{"compound": "gas-phase reaction SiEt4 + H2O → SiEt3(OH) + C2H6", "method": "transition-state theory on CCSD(T)//PBE0-D3(BJ)", "remark": "not checked against measurements; the barrier from the reactants' complex may be much higher", "log10 of the rate per molecule in s⁻¹ under 100 Pa of the co-reactant (200 °C)": -21.1, "log10 of the rate per molecule in s⁻¹ under 100 Pa of the co-reactant (300 °C)": -16.9, "log10 of the rate per molecule in s⁻¹ under 100 Pa of the co-reactant (400 °C)": -13.9}
{"compound": "bare TiN(100)", "system": "reaction MoO2Cl2 → MoO2Cl* + Cl* at a full inhibitor layer of pyridine (bound by pyridine → C5H4N* + ½ H2; 4.5 per nm²), less one molecule per cell,, 1.78 nm² cell, gas at 10 Pa", "method": "transition-state theory on optB88-vdW//r2SCAN+rVV10", "remark": "not checked against measurements; from a constrained structure, not a true saddle; the adsorbed precursor is ionized, so this holds only at about one per cell; with estimated vibrations", "log10 of the rate constant of the reaction from the adsorbed state in s⁻¹ (400 °C)": 12.6, "log10 of the forward rate per site in s⁻¹, ignoring the reverse reaction (400 °C)": 4.2}
{"compound": "h-boron nitride", "system": "vacancy-H pair (Va(B)–H(i)), at the measured lattice, charge -1, spin 1/2, about C2v symmetry, nucleus: B with 3 N at 1.41 to 1.48 Å, 1.41 Å from the atom with the most spin, mean of 2 alike", "method": "r2SCAN on HSE06 geometries", "remark": "in a test radical the isotropic part was over 25% off the all-electron value", "isotropic ¹¹B hyperfine coupling a [MHz]": 5.28, "axial ¹¹B hyperfine coupling b (A∥ = a + 2b) [MHz]": 5.19}
{"compound": "quartz (silica)", "space_group": "No. 154", "system": "Ag substituting for Si (Ag(Si)), charge 0, spin 1/2, about C2 symmetry, nucleus: Si with 4 O at 1.60 to 1.62 Å, 3.6 Å from the atom with the most spin, mean of 2 alike", "method": "PBEsol on HSE06 geometries", "remark": "HSE06, which gave the structure, may spread the hole too far; the isotropic part lacks core polarization", "isotropic ²⁹Si hyperfine coupling a [MHz]": -5.18, "axial ²⁹Si hyperfine coupling b (A∥ = a + 2b) [MHz]": -0.61}
{"compound": "half-Heusler MgAuSn", "space_group": "F-43m", "system": "r2SCAN structure", "method": "HSE06 + Boltzmann transport with a constant mean free path", "remark": "the same calculation in r2SCAN missed its lab check", "ordinary weak-field Hall coefficient at 295 K (negative if electron-like) [×10⁻¹⁰ m³/C]": 2.23}
{"compound": "perovskite SrTiO3 with 4 Hf for Ti in 8 formula units", "system": "one quasi-random cell, stress-free, space group Cc, pseudocubic axes a ≤ b ≤ c", "method": "DFT (PBEsol)", "remark": "not checked against measurements", "lattice constant a [Å]": 3.973, "lattice constant b [Å]": 3.997, "lattice constant c [Å]": 3.997, "volume per formula unit [Å³]": 63.48, "mean bond angle at the anions that join octahedra [degrees]": 162.7, "largest deviation of a cell angle from 90° [degrees]": 0.1}
{"compound": "vacuum-separated HfO2 (111) slab containing 5 cation layers and constructed from the monoclinic structure (space group P21/c)", "system": "with 4 HF taken up on each face per 49 Å² cell", "method": "r2SCAN+rVV10", "remark": "not checked against measurements", "mean bond length of H2O bound to 1 cation (at the surface) [Å]": 2.17, "mean Bader charge of H2O bound to 1 cation (at the surface) [e]": 0.06}
{"compound": "CH2CH2CH2CH2CH2 ring adsorbed on the silicon-terminated (10-11) face of hexagonal MoSi2", "method": "detailed balance with unit sticking on r2SCAN+rVV10//rev-vdW-DF2", "remark": "the same calculation in rev-vdW-DF2 missed its lab check on binding energies", "log10 of the desorption rate constant in s⁻¹ (200 °C)": 11.7, "log10 of the desorption rate constant in s⁻¹ (300 °C)": 12.3, "log10 of the desorption rate constant in s⁻¹ (400 °C)": 12.7}
{"compound": "O-decorated Σ3(110) twist GB in bcc-Mo", "system": "interstitial, 2.37 solute atoms per nm²", "method": "r2SCAN + Landauer transport", "remark": "this method missed its lab check on pure metals' clean boundaries; may not be converged", "specific resistance added to the clean boundary's [fΩ m²]": 0.19, "specific resistance [fΩ m²]": 0.950, "mean electron reflection probability [%]": 52.4, "Landauer conductance per area [×10¹⁵ S/m²]": 0.5510}
{"compound": "surface reaction HCOOH_ads → HCOO_ads + H_ads on single-crystal W(110)", "method": "harmonic transition-state theory on rev-vdW-DF2", "remark": "this method missed its lab check on barriers", "log10 of the forward rate constant in s⁻¹ (200 °C)": 7.6, "log10 of the forward rate constant in s⁻¹ (300 °C)": 8.6, "log10 of the forward rate constant in s⁻¹ (400 °C)": 9.3, "log10 of the backward rate constant in s⁻¹ (300 °C, per site at unit coverages)": -1.9, "log10 of the reaction probability per collision from the gas (300 °C)": 0.0}
{"compound": "gas-phase dissociative ionization e⁻ + MoO2Cl2(NMe3) → MoOCl2(NMe3)⁺ + O + 2 e⁻", "method": "r2SCAN-D4//ωB97X-D3(BJ)", "remark": "not checked against measurements", "thermochemical threshold energy at 0 K [eV]": 12.76}
{"compound": "melt-quenched amorphous InGaZnO4 (quench rate 270 K/ps)", "system": "O atom (bonded to 3 In and 1 Ga; 2.80 Å from the defect) at an O vacancy holding two H (charge 0; as two H on metals; the missing O was bonded to 1 In, 1 Ga and 2 Zn; nearest metals Ga at 1.8 Å, Zn at 2.0 Å, In at 2.2 Å, Zn at 2.3 Å and In at 3.6 Å)", "method": "r2SCAN meta-GGA", "remark": "such values missed their lab check; a learned potential made the glass", "quadrupole coupling C_Q of ¹⁷O [MHz]": 2.39, "field-gradient asymmetry η": 0.55}